PBEsol ΔSCF on r2SCAN+rVV10 geometries run on uncovered (111) face of aluminum, O atom (in CO; bonded to C) of reacted CO2 (split into O (on Al) and CO (on Al)), adsorbed at a surface density of 0.91 × 10¹⁴ per cm² (remark: not checked against measurements; other products may be lower) finished: O 1s binding energy shift relative to O bonded to C in gas-phase CO2 (work function of the adsorbate-free surface added) = -4.68 eV
HSE06 run on monoclinic ZrO2 (space group P21/c), Al on Zr's site next to Cl on O's site, in its lowest form at each charge (remark: not checked against measurements) finished: relaxation volume ΔV_rel of the 0 charge state = 4.9 Å³, rate of change of formation energy with (001) in-plane biaxial tensile strain at charge 0 = 37 meV/%, ∂E_form/∂ε for [100] uniaxial loading with free lateral relaxation, tensile strain positive, charge 0 = -17 meV/%
RPBE ΔSCF on r2SCAN+rVV10 geometries run on uncovered (111) face of copper, F atom (bonded to Ga) of intact adsorbed GaF3, adsorbed at a surface density of 1.14 × 10¹⁴ per cm² (remark: not checked against measurements) finished: F 1s binding energy shift relative to F bonded to Ga in gas-phase GaF3 (work function of the adsorbate-free surface added) = -4.80 eV
rev-vdW-DF2 run on IrO(MeCp) adsorbed on Ir(100) (remark: this method missed its lab check; an adsorbate's ring lies on the surface, and has nearly left its metal) finished: formation energy referenced to solid Ir and gas-phase CH4, H2O and H2 = 4.87 eV